[rev-vdW-DF2//r2SCAN+rVV10] clean AlN(10-10) surface, reaction Ga(C2H5)3(g) → Ga(C2H5)2* + C2H5* (dissociative adsorption; Ga(C2H5)2 goes to the N atom and C2H5 to the Al atom) at two top atoms that face each other across a trough (bare Al and bare N), lateral cell area of 1.23 nm² (remark: not checked against measurements): adsorption energy before reaction, E(adsorbed) − E(separated) = -2.22 eV, reaction energy from separated reactants to product = -2.11 eV
[r2SCAN+rVV10] hydroxyl-covered α-phase Al2O3(1-102), terminal OH 4.1 nm⁻², bridging OH 4.1 nm⁻², etch step HBr(g) → Br (on 1 Al) + H (on 1 O) (HBr splitting its H-Br bond, starting over Al and O), 1.22 nm² slab model (remark: charges from the smooth valence density): q_Bader summed over the atoms from the gas (adsorbed product state) = -0.11 e
[LAK on r2SCAN geometries] bulk BP (F-43m) in which Si substitutes for 3.12% of the B (N_Si = 1.3×10²¹ cm⁻³), neutral dopants in a periodic supercell, undoped r2SCAN lattice parameters, without SOC (remark: the same calculation in HSE06 missed its lab check): EF − EV = 1.979 eV, optical effective mass of electrons m*_opt = 0.425 mₑ, unscreened Drude plasma energy = 2.08 eV
[r2SCAN + one-dimensional multiphonon theory with HSE06 coupling] GaN, hydrogen interstitial adjacent to substitutional phosphorus on the nitrogen site, μ_tot(q = 0) = 1 μB, μ_tot(q = -1) = 0 μB, q = -1 in a metastable atomic configuration (remark: one charge is never the lowest (negative U); other routes probably dominate; depends on where the coupling is taken; such values missed their lab check badly, and real capture can be far faster): σp (direct multiphonon, 300 K, q = -1) = 1.8e-17 cm²
[ωB97M-V//ωB97X-D3(BJ)] V(NCO)3 + NCO dissociation channel of the isolated V(NCO)4 molecule (remark: not checked against measurements; a structure keeps a stray imaginary mode): dissociation energy at 0 K = 3.05 eV
[r²SCAN] amorphous In-Zn-O with In:Zn = 1:3, O atom (bonded to 1 In and 3 Zn; 2.88 Å from the defect) at an O vacancy (charge 0; the missing O was bonded to 2 In and 2 Zn; nearest metals Zn at 1.8 Å, In at 2.2 Å, In at 2.2 Å, Zn at 2.4 Å and Zn at 3.1 Å) (remark: such values missed their lab check; a learned potential made the glass; it may ionize in a larger cell): ¹⁷O quadrupolar coupling constant C_Q = 1.58 MHz, EFG asymmetry parameter η = 0.61
[HSE06 ΔSCF on r2SCAN+rVV10 geometries] bare (-111) surface of monoclinic ZrO2, surface Zr atom (bonded to 6 O, and to O of the adsorbate; 1.4 Å below the adsorbate-free surface's top heavy atom; one of 2 alike) beside reacted CF3COOH (split into C2F3O2 (on Zr) and H (on O)), 0.75 nm⁻² coverage (remark: its lab check passed, but had no case like this; its calibration, in a metal, may not carry over; other products may be lower; less sure for a transition metal in a compound): binding energy Eb of the zirconium 3d5/2 level with respect to the vacuum level of the surface without adsorbates (calibrated to one measured line) = 186.79 eV
[r2SCAN ΔSCF on HSE06 geometries] orthorhombic Hf0.5Zr0.5O2(100) on amorphous SiO2, O atom (bonded to 2 Zr at 2.11 to 2.41 Å and 2 Hf at 2.16 to 2.27 Å; 2.2 Å from the defect's centre; 5.1 Å into the orthorhombic Hf0.5Zr0.5O2 from the interface) at an O vacancy (charge +2; 5.9 Å into the orthorhombic Hf0.5Zr0.5O2 from the interface) in a stack (remark: atoms' shifts narrowly missed their lab check; one small model of the interface; the alloy is an ordered stand-in): O 1s XPS shift relative to the mean line of pristine orthorhombic Hf0.5Zr0.5O2 = 0.77 eV
[r²SCAN] antipolar Pbca phase of Hf0.75Zr0.25O2 with 6.25% Si substitution on the cation sublattice, zero pressure, one Hf23Zr7Si2O64 SQS (remark: not checked against measurements): pseudocubic short-axis length = 4.999 Å, bpc (apc ≤ bpc ≤ cpc) = 5.068 Å, longest pseudocubic lattice parameter = 5.197 Å
[HSE] HfZrO4 in Pc, No. 7, substitutional tungsten on the hafnium site adjacent to substitutional lanthanum on the zirconium site, polar orthorhombic phase, Hf and Zr in alternate (001) planes, charge -2, spin 3/2, about C1 symmetry, nucleus: Zr with 7 O at 2.05 to 2.25 Å, 3.38 Å from the atom with the most spin (remark: hardly checked against measurements for such a metal; the isotropic part is numerically unsure by about 3 MHz; the isotropic part lacks core polarization): a_iso(⁹¹Zr) = -5.22 MHz
[HSE] 3C-SiC, substitutional tungsten on the silicon site, 3C polytype, charge 0, spin 1, about Td symmetry, nucleus: W with 4 C at 2.03 Å, part of the defect and with the most spin: Voronoi atomic spin population ρ = 1.421 electrons, local s-channel spin population (PAW-sphere projection) = 0.108 electrons, atomic d spin population ρd (PAW sphere) = 1.303 electrons, f-orbital spin population in the atom's PAW sphere = -0.002 electrons
[HSE06 ΔSCF on r2SCAN geometries] β-Ga2O3 in C2/m, In on Ga's site next to In on Ga's site, charge 0, on the Ga site with 6 O at 1.94 to 2.07 Å, atom: O with 3 Ga at 1.85 to 1.95 Å, 3.3 Å from the defect (remark: such values missed their lab check): O 1s binding energy shift with respect to the corresponding site in the pristine bulk = 0.13 eV, O 1s BE shift referenced to the mean over O sites in the pristine host = 0.26 eV
[PBE0-D3(BJ) on r2SCAN+rVV10 geometries] CaMgSi2O6 (amorphous), reaction Mg-O + HF → Mg-F + H-O of one molecule with one Mg-O bond, at one 2 Å bond picked for a low transition state, with the attacked Mg bonded to 5 O, and the leaving O to 1 Si, 2 Mg and 1 Ca at angles of 93°, 113° and 118° to the bond (remark: a learned potential made the glass; the molecule splits at another bond first; the attacked bond doesn't fully break): computed product-state energy gap of the cell at the Gamma point = 6.59 eV
[ωB97M-V/SMD//B3LYP-D4] second transition state in the aqueous oxidation of the Si-H bond of SiH2(GeH3)-H (a cluster model of SiGe) by ClO⁻, 3 further explicit waters, etchant at 1 mol/L, multistep oxidation; at this point: H-O forms, Si-H breaks and O-Cl breaks: Si-H Wiberg bond order (bond to the leaving group) = 0.62, intrinsic atomic orbital (IAO) charge on the Si center = 0.71 e, intrinsic atomic orbital (IAO) charge of the departing hydrogen = -0.11 e
[GGA-PBEsol] one adsorbed Ge atom on an Pt(111) substrate (remark: not checked against measurements): Eb of the adatom relative to the free atom (negative = bound) = -5.816 eV
[rev-vdW-DF2] (10-10) face of ruthenium with one palladium atom incorporated substitutionally in its first atomic layer: height of the palladium atom over the uppermost atoms of the pristine surface = 0.11 Å, off-center displacement of Pd = 0.11 Å, Pd–Ru nearest-neighbour distance = 2.67 Å, Bader effective charge of Pd = -0.27 e, maximum displacement of the host atoms = 0.03 Å